First-principles data

Calculations on Al on Ge's site next to As on Ge's site in rutile GeO2 [P42/mnm] (charge 0) with r2SCAN (remark: such values missed their lab check) yield an initial-state ΔBE(Ge 2p) vs. defect-free crystal (single atom at r = 4.2 Å from defect center) of -0.23 eV and an initial-state ΔBE(Ge 2p) vs. defect-free crystal (single atom at r = 4.3 Å from defect center) of 0.22 eV.
Calculations on a gallium-vacancy complex (V_{Ge}–Ga_{Ge}) in diamond-cubic Ge (at the measured lattice, charge -1) with r2SCAN (remark: such values missed their lab check; the ground state's spin is unsure; one k-point can split like atoms by about 0.3 eV) yield an initial-state ΔBE(Ge 2p) vs. defect-free crystal (single atom at r = 2.7 Å from defect center) of -0.77 eV, an average change in germanium 2p binding energy from its perfect-crystal value for 2 atoms 2.8 Å from the defect center (initial-state approximation) of -0.07 eV, an average change in germanium 2p binding energy from its perfect-crystal value for 3 atoms 3.0 Å from the defect center (initial-state approximation) of -0.41 eV, an average change in germanium 2p binding energy from its perfect-crystal value for 2 atoms 4.0 Å from the defect center (initial-state approximation) of -0.10 eV, an average change in germanium 2p binding energy from its perfect-crystal value for 2 atoms 4.1 Å from the defect center (initial-state approximation) of -0.42 eV and an initial-state ΔBE(Ge 2p) vs. defect-free crystal (single atom at r = 4.2 Å from defect center) of -0.35 eV.